First-principles data

PBE run on TaNbP2 [Imm2], +1.2% biaxial strain in the (010) plane finished: frequency of the lowest Γ-point optical mode (negative values denote imaginary frequencies) = 154.2 1/cm
PBE run on Pt4GeSi3 [Pm] finished: E_f = -0.60 eV/atom
PBE run on Zn2Mn2N [Cmmm] finished: net magnetization = 0.00 μB/atom
PBEsol run on CaF2-type nickel disilicide, +3% isotropic strain within the (110) plane finished: theoretical density = 4.711 g/cm³, mean distance to the closest neighbouring atom = 2.343 Å, shortest bond length from Ni to its first coordination sphere = 2.343 Å, maximum distance from Ni to its first-shell neighbors = 2.381 Å, ε_⊥ (normal to the (110) plane) = -2.488 %; vs experiment: unstrained NiSi2 (cubic, Fm-3m): density 4.83 g/cm³ (298 K)
PBEsol run on Ni8CN [P4/mmm] finished: atomic volume = 10.0 A^3/atom
SevenNet-0 (machine-learned potential) run on La2RuSbO6 [Fm-3m] finished: atomic volume = 14.1 A^3/atom
rigid-ion Morse (force field) run on Sn2GeSiO8 [P2/m], +2.25% isotropic strain within the (001) plane finished: E(ε) − E(0) = 12.59 meV/atom, half-trace of the in-plane stress tensor (compression negative) = 8.416 GPa
r2SCAN run on CuMnSbO4 [Pnma] finished: net magnetization = 0.74 μB/atom
PBE run on SnPbSSe, 2D sheet (remark: doubtful: the k-points may have missed a band edge, or a crossing of bands) finished: theoretical direct gap E_g,dir = 0.978 eV
PBE run on La4AgGaO8 [C2/m] (remark: doubtful) finished: direction-averaged hole mass m_h (harmonic mean) = 0.936 m_0
PBEsol run on MnIrAl2 [P4/mmm] (remark: without LO-TO splitting) finished: highest optical phonon frequency at Γ = 364 1/cm
LDA run on CaPd2Si2 [I4/mmm], at 6 GPa finished: D(E) averaged from about 0.2 eV below to about 0.2 eV above E_F = 0.532 states/eV per atom
LDA run on Mg2Au3Zn [R-3m] finished: D(E) averaged from about 0.2 eV below to about 0.2 eV above E_F = 0.354 states/eV per atom
PBEsol run on weberite-type Y3TaO7 [C2221], +1.5% isotropic strain within the (001) plane finished: direction-averaged hole mass m_h (harmonic mean) = 1.820 m_0, E(ε) − E(0) = 4.007 meV/atom, half-trace of the in-plane stress tensor (compression negative) = 3.506 GPa
PBEsol run on In2Ga5As2Sb5 [Cm] finished: E_f = -0.12 eV/atom
PBEsol run on LaHg2 [P6/mmm] (remark: without LO-TO splitting) finished: highest optical phonon frequency at Γ = 120 1/cm
LAK run on CaMnZn [P4/nmm] finished: D(E) averaged from about 0.2 eV below to about 0.2 eV above E_F = 0.516 states/eV per atom, spin polarisation of the electronic states near the Fermi level = 3.88 %, maximum site-projected spin moment = 3.788 Bohr magnetons
PBEsol run on Ba2ZrPbO6 [P4/mmm] (remark: doubtful) finished: direction-averaged hole mass m_h (harmonic mean) = 1.023 m_0
PBEsol run on In5Al3P7As [Cm], +3% isotropic strain within the (001) plane finished: E(ε) − E(0) = 12.27 meV/atom, half-trace of the in-plane stress tensor (compression negative) = 2.700 GPa
SCAN run on TiIrO4 [I-4m2], uniaxial [110] strain of +1% finished: D(E) averaged from about 0.2 eV below to about 0.2 eV above E_F = 0.576 states/eV per atom
SevenNet-0 (machine-learned potential) run on YAlGa6N8 [C2/m] finished: E_f = -0.40 eV/atom
PBEsol run on CuCo5S8 [F-43m], +0.5% biaxial strain in the (111) plane finished: cell parameter a = 9.247 Å, theoretical density = 5.164 g/cm³, mean distance to the closest neighbouring atom = 2.172 Å, shortest bond length from Cu to its first coordination sphere = 2.200 Å, maximum distance from Cu to its first-shell neighbors = 2.203 Å, ε_⊥ (normal to the (111) plane) = -0.548 %
r2SCAN run on SnGeO2 [Cm] finished: direction-averaged hole mass m_h (harmonic mean) = 1.032 m_0
PBE+D3(BJ) run on CuPt-ordered InGaSb2 [R3m] finished: elastic stiffness coefficient c44 = 21.13 GPa, Poisson's ratio (Voigt–Reuss–Hill average) = 0.276, Vickers hardness (empirical model) = 3.524 GPa, polycrystalline longitudinal sound velocity = 3.703 km/s, isotropic aggregate V_S = 2.061 km/s, elastic-constant Debye temperature T_D = 214.5 K